* CH₃NH₃TlGe₂Cl₆ in No. 1: an optimally tuned hybrid (PBE-based, with a spin-orbit correction) computed excess of the least direct gap over the band gap, by the optimally tuned hybrid 0.06 eV
* Na₈SrZnW₂N₈ in No. 5: an optimally tuned hybrid (PBE-based, with a spin-orbit correction) computed excess of the least direct gap over the band gap, by the optimally tuned hybrid 0.00 eV
* Mg₂Al₂Si₆C₇O₃ in No. 164: an optimally tuned hybrid (PBE-based) computed excess of the least direct gap over the band gap, by the optimally tuned hybrid 1.24 eV, tuned share of exact exchange at short range 21.8 %, spread of the Wannier function that it's tuned on 2.04 Å²
* Cs₆CaV₂O₈Te in No. 164: an optimally tuned hybrid (PBE-based, with a spin-orbit correction) computed excess of the least direct gap over the band gap, by the optimally tuned hybrid 0.21 eV